Simulation summary

Compound; Space group; Method; Result
Na3Mg2US6; C2/m; r2SCAN meta-GGA; "n-type DOS effective mass 17 m₀; conduction-band effective DOS at 300 K 1.8e+21 cm^-3; energy separation to the next conduction band of the same spin 0.00 eV; hole DOS mass m_dh 28 m₀; 300 K effective density of valence-band states N_V 3.7e+21 cm^-3; E(VB) − E(VB−1) in the spin channel of the valence-band maximum 0.61 eV"
CoMnCrO4; P4122; r2SCAN+U; "n-type DOS effective mass 1.6 m₀; conduction-band effective DOS at 300 K 5.2e+19 cm^-3; energy separation to the next conduction band of the same spin 0.05 eV; m_h 5.8 m₀; hole DOS mass m_dh 4.2 m₀; 300 K effective density of valence-band states N_V 2.1e+20 cm^-3"
CuSc2SbO6; R3; r2SCAN meta-GGA; "n-type DOS effective mass 0.60 m₀; conduction-band effective DOS at 300 K 1.2e+19 cm^-3; energy separation between the two lowest conduction bands 1.54 eV; m_h 9.2 m₀; hole DOS mass m_dh 20 m₀; 300 K effective density of valence-band states N_V 2.3e+21 cm^-3"
Mg14ZnCrO16; Pmmm; r2SCAN+U; "n-type DOS effective mass 2.3 m₀; conduction-band effective DOS at 300 K 8.7e+19 cm^-3; energy separation to the next conduction band of the same spin 0.24 eV; E_CBM(opposite spin) − E_CBM 0.29 eV; m_h 8.2 m₀; hole DOS mass m_dh 5.0 m₀"
Rb2SrCr2O8; R-3m; r2SCAN meta-GGA; "n-type DOS effective mass 7.9 m₀; conduction-band effective DOS at 300 K 5.6e+20 cm^-3; energy separation between the two lowest conduction bands 0.11 eV; m_h 3.5 m₀; hole DOS mass m_dh 5.1 m₀; 300 K effective density of valence-band states N_V 2.9e+20 cm^-3"
Li2MoBr6; R-3; r2SCAN+U+rVV10; "n-type DOS effective mass 0.65 m₀; conduction-band effective DOS at 300 K 1.3e+19 cm^-3; energy separation to the next conduction band of the same spin 2.71 eV; E_CBM(opposite spin) − E_CBM 1.69 eV; m_h 1.9 m₀; hole DOS mass m_dh 3.7 m₀"
CuClF10; P21/c; r2SCAN+rVV10; "n-type DOS effective mass 2.8 m₀; conduction-band effective DOS at 300 K 1.2e+20 cm^-3; energy separation between the two lowest conduction bands 0.15 eV; m_h 34 m₀; hole DOS mass m_dh 17 m₀; 300 K effective density of valence-band states N_V 1.7e+21 cm^-3"
LiScMo2O8; P-3m1; r2SCAN meta-GGA; "n-type DOS effective mass 6.6 m₀; conduction-band effective DOS at 300 K 4.2e+20 cm^-3; energy separation between the two lowest conduction bands 0.00 eV; m_h 3.3 m₀; hole DOS mass m_dh 12 m₀; 300 K effective density of valence-band states N_V 1.1e+21 cm^-3"